DFT results

compound & space group & system & theory & remark & result \\
\hline
pentahydroborite (CaB2O(OH)6·2H2O) & - & electrons in the conduction band & HSE06+SOC & - & max. power factor/τ (T = 300 K) 3.1 ×10¹⁰ W/(m K² s); max. power factor/τ (T = 600 K) 8.5 ×10¹⁰ W/(m K² s); max. power factor/τ (T = 900 K) 15 ×10¹⁰ W/(m K² s) \\
HgSnS & P21/m & electrons & r²SCAN+SOC & The undoped crystal's own electrons and holes change the coefficient by 10 μV/K or more up to 10²⁰ per cm³ at 300 K, up to 10²⁰ at 600 K and up to 10²⁰ at 900 K, and the second set's often at heavier doping and lower temperature too. Those values, of which some even have their sign reversed, hang on the overlap, and on giving electrons and holes the same relaxation time. r2SCAN can close a real gap. HSE06 gives these bands no gap & Seebeck coefficient at 900 K and a carrier concentration of 1e+18 cm⁻³ 27 μV/K; Seebeck coefficient at 900 K and a carrier concentration of 1e+19 cm⁻³ 23 μV/K; Seebeck coefficient at 900 K and a carrier concentration of 1e+20 cm⁻³ -22 μV/K; Seebeck coefficient at 900 K and a carrier concentration of 1e+21 cm⁻³ -97 μV/K \\
Ca2MgO3 & Immm, no. 71 & electrons in the conduction band & HSE06+SOC & - & max. power factor/τ (T = 300 K) 10 ×10¹⁰ W/(m K² s); max. power factor/τ (T = 600 K) 34 ×10¹⁰ W/(m K² s); max. power factor/τ (T = 900 K) 62 ×10¹⁰ W/(m K² s) \\
ThCu2P2 & P-3m1, no. 164 & at 600 K & r²SCAN & - & frequency at which the normalised accumulated lattice thermal conductivity for 100 nm crystallites reaches 50% 69 cm⁻¹; frequency at which the normalised accumulated lattice thermal conductivity for 100 nm crystallites reaches 90% 108 cm⁻¹ \\
Ba3Ti3O6(BO3)2 & P-62m, no. 189 & - & r²SCAN & has imaginary modes; without LO-TO splitting & highest optical phonon frequency at Γ 1326 cm⁻¹ \\
K2CaZrSe4 & P2/m, no. 10 & at 300 K & r²SCAN+rVV10 & - & frequency at which the normalised accumulated lattice thermal conductivity reaches 50% 63 cm⁻¹; frequency at which the normalised accumulated lattice thermal conductivity reaches 90% 131 cm⁻¹ \\
NdPdAs & P63/mmc, no. 194 & electrons in the conduction band & HSE06 & - & Seebeck coefficient at 900 K and a carrier concentration of 1e+18 cm⁻³ -12 μV/K; Seebeck coefficient at 900 K and a carrier concentration of 1e+19 cm⁻³ -13 μV/K; Seebeck coefficient at 900 K and a carrier concentration of 1e+20 cm⁻³ -17 μV/K; Seebeck coefficient at 900 K and a carrier concentration of 1e+21 cm⁻³ -48 μV/K \\
Pr2(C2O4)(HPO3)2·4H2O & P-1, no. 2 & - & r²SCAN & - & c_V(298 K) 0.688 J/g·K \\